La3CmO4Cl4 (Pmm2); r²SCAN; Cm-site μ_spin magnitude (incl. SO coupling): 6.20 Bohr magnetons